Ga7AlAs8 (F-43m), Fe on Ga's site, an ordered alloy, on the 24g site with 4 As neighbours at a mean 2.46 Å by r2SCAN with HSE06 band edges (remark: spin-orbit coupling matters here, and is left out; less sure for a partly filled d or f shell; this method missed its lab check) → trap level Et − Ev (0/-1) 0.74 eV, trap depth Ec − Et (0/-1) 0.75 eV
water-induced Si–H scission in the Si model cluster SiH(SiH₃)₂-H under aqueous conditions, 6 additional explicit water molecules, pure water, associative mechanism by PBE0-D3(BJ)/SMD//B3LYP-D4 (remark: this method missed its lab check; the change with temperature is unreliable) → common logarithm of the transition-state theory (TST) rate per bond per second in pure water at 80 °C -3.3, common logarithm of the transition-state theory (TST) rate per bond per second in pure water at 160 °C -1.9
a-Ga-Zn-O (cation ratio Ga:Zn = 1:1), O atom (bonded to 1 Ga and 2 Zn; 3.87 Å from the defect) at an O vacancy holding two H (charge +2; as one H on metal and a hydroxyl; the missing O was bonded to 1 Ga and 2 Zn; nearest metals Ga at 1.7 Å, Zn at 2.1 Å, Zn at 2.1 Å, Zn at 2.9 Å and Zn at 3.8 Å) by r²SCAN (remark: not checked against measurements; a learned potential made the glass; without the cell's charged background, about 0.2 eV higher per unit of positive charge; with the core hole its sign may differ) → initial-state oxygen 1s core-electron binding energy minus its mean value in the film without defects -0.11 eV, O 1s binding energy shift in the initial-state approximation, relative to the same atom without the defect 0.31 eV
bulk crystalline PbF₂ (Fm-3m), etch reaction PbF2(s) + 2 Hacac(g) → Pb(acac)2(g) + 2 HF(g) by r2SCAN+rVV10 → energy change of the overall reaction per etched atom 2.23 eV
C (Fd-3m), Mg on C's site next to S on C's site, charge +1, spin 1/2, about C3v symmetry, nucleus: C with 3 C at 1.47 to 1.59 Å and 1 Mg at 1.82 Å, with the most spin, mean of 3 alike by HSE → ¹³C hyperfine tensor eigenvalue with the smallest absolute value 16.3 MHz, middle principal component of the carbon-13 HFC tensor (ordered by magnitude) 16.5 MHz, largest-magnitude principal value of the ¹³C hyperfine tensor 85.2 MHz, core-polarization contribution to the ¹³C isotropic hyperfine coupling constant -26.7 MHz
a-Ga-Zn-O (cation ratio Ga:Zn = 1:5), Zn atom (bonded to 4 O; 3.51 Å from the defect) at an O vacancy holding one H (charge -1; as H on metal; the missing O was bonded to 1 Ga and 3 Zn; nearest metals Ga at 1.7 Å, Zn at 1.8 Å, Zn at 2.3 Å, Zn at 2.6 Å and Zn at 3.1 Å) by r²SCAN (remark: such values missed their lab check; a learned potential made the glass; it may ionize in a larger cell; metals trap two of the electrons, and in HSE06 such forms are almost never as stable as charge +1) → C_Q(⁶⁷Zn) -23.8 MHz, quadrupolar asymmetry 0.49
C-type O₃Y₂, complex of Y-site Al and the H interstitial, charge +2, spin 1/2, on the Y site with 6 O at a mean 2.28 Å, about C1 symmetry, nucleus: O with 3 Y at 2.25 to 2.35 Å, with the most spin by HSE → p contribution to the site's PAW-sphere spin magnetisation 0.669 electrons
aqueous conversion of [Pb(H3SiO4)2(H2O)2] (distorted seesaw, singlet, ligand bound by 2 O, protonated at O ×6) to [Pb(H3SiO4)2(H2O)] (trigonal pyramidal, singlet, ligand bound by 2 O, protonated at O ×6), balanced by liquid water; ligand, in any protonation state: silicate by ωB97M-V/SMD//B3LYP-D4 with no outer waters (remark: not checked against measurements) → standard Gibbs free energy change at 25 °C -13.2 kJ mol⁻¹